Calculated properties

Q: What does transition-state theory on r2SCAN+rVV10 give for the reaction pyrrole → C4H4N* + H* (by C-H scission) on bare Cu(111) (0.88 nm² cell, gas at 10 Pa) (remark: this method missed its lab check on sticking probabilities; with estimated vibrations)?
A: The log10 of the pre-exponential factor for the reaction from the adsorbed state in s⁻¹ at 250 °C is 12.8 and the lg(k/s⁻¹) for the reaction starting from the adsorbed state, 250 °C is 1.0.

Q: What does transition-state theory on r2SCAN+rVV10 give for the reaction Ru(dmbd)(CO)3 → Ru(dmbd)(CO)3* (between the inhibitors; Ru(dmbd)(CO)3 = tricarbonyl(2,3-dimethylbutadiene)ruthenium) at a full inhibitor layer of acetylacetone (enol) (bound by Hacac → C5H7O2* + ½ H2; 2.5 per nm²), less one molecule per cell, on bare Ru(0001) (1.57 nm² cell, gas at 10 Pa) (remark: not checked against measurements; from a constrained structure, not a true saddle; the top may be a constrained point on the way into the layer; with estimated vibrations)?
A: The log10 of the pre-exponential factor for the reaction from the adsorbed state in s⁻¹ at 250 °C is 13.5 and the lg(k/s⁻¹) for the reaction starting from the adsorbed state, 250 °C is 8.0.

Q: What does transition-state theory on r2SCAN+rVV10 give for the reaction O-[C5H13O2Si]* + Hf(OtBu)4 → O-Hf(OtBu)3* + [C5H13O2Si]OtBu (Hf(OtBu)4 = tetrakis(tert-butoxo)hafnium) at a full inhibitor layer of trimethoxy(propyl)silane (bound by Si(nPr)(OMe)3 + H* → SiC5H13O2* + CH4O; 2.8 per nm²) on amorphous SiO2 with 4.1 OH/nm² (A = 1.45 nm², P = 10 Pa) (remark: not checked against measurements; from a constrained structure, not a true saddle; one patch of a glass that a learned potential made; the slab has a lower form; with estimated vibrations)?
A: The log10 of the pre-exponential factor for the reaction from the adsorbed state in s⁻¹ at 250 °C is 8.7 and the lg(k/s⁻¹) for the reaction starting from the adsorbed state, 250 °C is -41.2.

Q: What does transition-state theory on r2SCAN+rVV10 give for the reaction O-H* + Ru(tmm)(CO)3 → O-Ru(CO)3(tmm·H)* (Ru(tmm)(CO)3 = tricarbonyl(trimethylenemethane)ruthenium) at a full inhibitor layer of butylphosphonic acid (bound by BuPO3H2 + OH* → PC4H10O3* + H2O; 3.4 per nm²), less one molecule per cell, on amorphous TiO2 with 4.1 OH/nm² (A = 1.46 nm², P = 10 Pa) (remark: not checked against measurements; a higher saddle may lie on the way; a lower path may exist; from a constrained structure, not a true saddle; one patch of a glass that a learned potential made; the reference layer relaxed to a lower form; with estimated vibrations)?
A: The log10 of the pre-exponential factor for the reaction from the adsorbed state in s⁻¹ at 250 °C is 12.7 and the lg(k/s⁻¹) for the reaction starting from the adsorbed state, 250 °C is -14.4.

Task: estimate the transition-state theory on r2SCAN+rVV10 result for the reaction N-H* + Mo(MeCp)(CO)2(NO) → N-Mo(CO)2(NO)* + MeCpH (Mo(MeCp)(CO)2(NO) = dicarbonyl(methylcyclopentadienyl)(nitrosyl)molybdenum) at a full inhibitor layer of acetic acid (bound by AcOH + NH2* → C2H3O2* + NH3; 4.3 per nm²) on amorphous Si3N4 with surface densities of 4.3 NH2 and 4.3 NH per nm² (A = 1.16 nm², P = 10 Pa) (remark: not checked against measurements; its edge-sharing tetrahedra may be unusually reactive; one patch of a glass that a learned potential made; the slab has a lower form; with estimated vibrations).
Answer: log10 of the pre-exponential factor for the reaction from the adsorbed state in s⁻¹ at 250 °C 11.7 and lg(k/s⁻¹) for the reaction starting from the adsorbed state, 250 °C -12.9

Q: What does transition-state theory on r2SCAN+rVV10 give for the reaction Mo(CO)6 → Mo(CO)5* + CO at a full inhibitor layer of 2,2,6,6-tetramethyl-3,5-heptanedione (enol) (bound by Hthd + OH* → C11H19O2* + H2O; 1.8 per nm²) on amorphous Al2O3 with 7.2 OH/nm² (A = 1.11 nm², P = 10 Pa) (remark: not checked against measurements; a structure isn't fully relaxed; from a constrained structure, not a true saddle; one patch of a glass that a learned potential made; the slab has a lower form; with estimated vibrations)?
A: The log10 of the pre-exponential factor for the reaction from the adsorbed state in s⁻¹ at 250 °C is 12.3 and the lg(k/s⁻¹) for the reaction starting from the adsorbed state, 250 °C is -33.2.

Q: What does transition-state theory on r2SCAN+rVV10 give for the reaction Hf(NMe2)4 → Hf(NMe2)3* + NMe2* (Hf(NMe2)4 = tetrakis(dimethylamido)hafnium) on bare WC(0001), ending in W (0.88 nm² cell, gas at 10 Pa) (remark: this method missed its lab check on sticking probabilities; crowded by its periodic images; with estimated vibrations)?
A: The log10 of the pre-exponential factor for the reaction from the adsorbed state in s⁻¹ at 250 °C is 13.4 and the lg(k/s⁻¹) for the reaction starting from the adsorbed state, 250 °C is 4.9.

Task: estimate the transition-state theory on r2SCAN+rVV10 result for the reaction [C2H3O2]* + Hf(NEtMe)4 → NEtMe* + [C2H3O2]Hf(NEtMe)3* (Hf(NEtMe)4 = tetrakis(ethylmethylamido)hafnium) at a full inhibitor layer of acetic acid (bound by AcOH → C2H3O2* + ½ H2; 7.4 per nm²) on clean (110) facet of W (A = 1.48 nm², P = 10 Pa) (remark: not checked against measurements; a surface atom is drawn up, over an unknown barrier; from a constrained structure, not a true saddle; with estimated vibrations).
Answer: log10 of the pre-exponential factor for the reaction from the adsorbed state in s⁻¹ at 250 °C 9.4 and lg(k/s⁻¹) for the reaction starting from the adsorbed state, 250 °C -68.0